At the r2SCAN level, the (0001) surface of Ag3CuIn3 in P63/mmc (11.2 Å film) shows a density of states within about 0.2 eV of the Fermi level of 0.384 states/eV per atom.

At the r2SCAN+rVV10 level, Fe3Si4(010) surface in C2/m (film 3.6 angstroms in thickness) shows a density of states within about 0.2 eV of the Fermi level of 0.522 states/eV per atom, a spin polarisation near the Fermi level of -25.72 % and a largest spin moment on one atom of 2.660 μB.

At the r2SCAN level, the (11-20) surface of delta-Pd2Al3 in P-3m1 (6.3 Å film) (remark: doubtful: the k-mesh, or the interpolation on it, may be too coarse) shows a density of states within about 0.2 eV of the Fermi level of 0.444 states/eV per atom.

According to PBEsol, a film with its surfaces parallel to the (100) planes of ZrYGe (~8 Å thick, indexed on the ordered crystal's axes, outermost Y replaced by Tb) has a density of states within about 0.2 eV of the Fermi level of 2.093 states/eV per atom, a spin polarisation near the Fermi level of -53.15 % and a largest spin moment on one atom of 5.830 μB.

At the r2SCAN+rVV10 level, the (11-20) surface of Ti2Cr2C3N in R-3m (4.4 Å film) shows a density of states within about 0.2 eV of the Fermi level of 0.636 states/eV per atom.

According to r2SCAN, the (11-20) surface of YPd2ZnGa2 in P-3m1 (6.4 Å film) (remark: doubtful) has a density of states within about 0.2 eV of the Fermi level of 0.515 states/eV per atom.

According to PBEsol, Al5TaTi4(101) surface in P4/mmm (film 8.3 angstroms in thickness) has a density of states within about 0.2 eV of the Fermi level of 1.020 states/eV per atom.

At the BEEF-vdW level, NiIr2O6(100) surface in P42/mnm (film 6.6 angstroms in thickness) shows a density of states within about 0.2 eV of the Fermi level of 0.589 states/eV per atom, a spin polarisation near the Fermi level of -11.96 % and a largest spin moment on one atom of 1.081 μB.

According to PBEsol, IrLaGe(11-20) surface in P63/mmc (film 8.5 angstroms in thickness) has a density of states within about 0.2 eV of the Fermi level of 0.672 states/eV per atom.

According to TASK, InAuMg(110) surface in F-43m (film 9.1 angstroms in thickness) has a density of states within about 0.2 eV of the Fermi level of 0.292 states/eV per atom.

At the r2SCAN level, Zn2Rh3Sb(11-20) surface in P-3m1 (film 8.7 angstroms in thickness) shows a density of states within about 0.2 eV of the Fermi level of 0.457 states/eV per atom.

According to WC, PtIrGe2(010) surface in P21/m (film 3.7 angstroms in thickness) has a density of states within about 0.2 eV of the Fermi level of 0.605 states/eV per atom.

According to PBEsol, the (100) surface of Sc4AsTe3 in I4/mmm (5.7 Å film) has a density of states within about 0.2 eV of the Fermi level of 0.689 states/eV per atom.

At the r2SCAN+SOC level, InCuPd2(100) surface in I4/mmm (film 8.1 angstroms in thickness) shows a density of states within about 0.2 eV of the Fermi level of 0.409 states/eV per atom.

According to WC, Zn2Ag2Ba(100) surface in I4/mmm (film 4.7 angstroms in thickness) (remark: doubtful) has a density of states within about 0.2 eV of the Fermi level of 0.474 states/eV per atom.

At the r2SCAN level, Al5Pd4Co(101) surface in P4/mmm (film 5.8 angstroms in thickness) shows a density of states within about 0.2 eV of the Fermi level of 0.410 states/eV per atom, a spin polarisation near the Fermi level of -6.28 % and a largest spin moment on one atom of 0.743 μB.

At the HSE06+D3(BJ) level, a sheet of NbMo2S2Se4 in Cm (2 layers) shows a density of states within about 0.2 eV of the Fermi level of 0.344 states/eV per atom.

At the LDA level, Cu2Au(110) surface in I4/mmm (film 10.8 angstroms in thickness) shows a density of states within about 0.2 eV of the Fermi level of 0.336 states/eV per atom.

At the HSE06 level, the (101) surface of Ta5W in P4/mmm (12.4 Å film) shows a density of states within about 0.2 eV of the Fermi level of 0.827 states/eV per atom.

At the r2SCAN+rVV10 level, TiTaWRu in P4mm shows a density of states within about 0.2 eV of the Fermi level of 0.562 states/eV per atom and a mean Fermi velocity of 4.729 10⁵ m/s.

At the HSE06 level, MoNbO4(100) surface in I-4m2 (film 4.0 angstroms in thickness) shows a density of states within about 0.2 eV of the Fermi level of 0.355 states/eV per atom.

At the HSE06 level, Pd2Nb5(100) surface in I4/mmm (film 6.6 angstroms in thickness) shows a density of states within about 0.2 eV of the Fermi level of 0.785 states/eV per atom.

According to HSE06, Nb3N2 in R-3c has a density of states within about 0.2 eV of the Fermi level of 0.402 states/eV per atom.

At the HSE06 level, IrV3Zr2(10-10) surface in P63/mmc (film 4.4 angstroms in thickness) shows a density of states within about 0.2 eV of the Fermi level of 0.584 states/eV per atom.